First-principles data

Crystal & Space group & Case & measured & Method & Remark & Calculated band gap [eV] \\
\hline
rhombohedral Ge3 N8 Zr3 & R3 & - & - & vdW-DF-C09 & doubtful: it relaxed to a cell whose proportions differ from the given one's by over 8% & 1.97 \\
orthorhombic As1 Cl1 Ga1 Li1 & I2₁2₁2₁ & at a pressure of 6 GPa & - & HSE06@PBE & - & 1.68 \\
BeCd4Zn3Te8 & Pm & +1% biaxial strain in the (100) plane & - & PBE0@PBE & - & 2.62 \\
B1 lead telluride & - & - & band gap = 0.3 eV (approximate) & GW (G0W0 from PBE) & - & 1.07 \\